First-principles data

Task: estimate the HSE06 result for Ca2Au2AsBi in P3m1.
Answer: min. optical phonon freq. at Γ (imag. as negative) 46.90 cm^-1

Q: What does r2SCAN give for LaScCN₂O₂ in P3m1 (remark: without LO-TO splitting)?
A: The highest Γ-point phonon frequency is 2142 cm^-1.

Q: What does LAK give for BaSrN₆Cl₂ in Pm?
A: The electron band mass is 1.08 m_0.

Task: estimate the HISS result for SnGe3Se2Te2 in R3m.
Answer: calculated direct gap E_g,dir 0.875 eV

Q: What does LDA give for BaMgZnGa2 in I-4m2 (+1% uniaxial strain along [110])?
A: The calculated energy band gap is 0.00 eV.

Q: What does HSE06 give for Ti2Ru3Bi2 in R3m (on the lattice of Ti2Ru3Sb2) (remark: without LO-TO splitting)?
A: The highest Γ-point phonon frequency is 286 cm^-1.

Task: estimate the SOGGA result for CaCu₄Sb₂ in R3̄m.
Answer: mean density of states in a window of roughly ±0.2 eV centred on E_F 0.279 states/eV per atom

Q: What does PBEsol give for ZnNi₂Ga in Fm3̄m (remark: without LO-TO splitting)?
A: The highest Γ-point phonon frequency is 235 cm^-1.